DFT-r2SCAN gives the (001) facet of S₂Se₂V₅ (#12) (12.9 Å thick film) a mean nearest-neighbor separation of 2.384 Å, a slab thickness between the outermost nuclei of 11.17 Å and a min. internuclear distance of 2.313 Å.
DFT-r2SCAN predicts that the (10-10) surface of La3PdSn3Ge2 (P-62m) (13.2 Å film) has a mean nearest-neighbor separation of 2.909 Å, a slab thickness between the outermost nuclei of 11.82 Å and a min. internuclear distance of 2.726 Å.